{"compound": "K2NaPuBr6", "space_group": "P2_1/c, monoclinic", "method": "r2SCAN+U", "mean atoms-in-molecules (AIM) basin volume for K [Å3]": 22.9, "mean atoms-in-molecules (AIM) basin volume for Na [Å3]": 9.8, "mean atoms-in-molecules (AIM) basin volume for Pu [Å3]": 21.4, "mean atoms-in-molecules (AIM) basin volume for Br [Å3]": 43.8}
{"compound": "Sc3FeCo2", "space_group": "P4/mmm, tetragonal", "method": "r2SCAN", "Sc 3d projected DOS at the Fermi level (states/eV per Sc atom)": 0.40, "Fe 3d projected DOS at the Fermi level (states/eV per Fe atom)": 1.11, "Co 3d projected DOS at the Fermi level (states/eV per Co atom)": 0.17}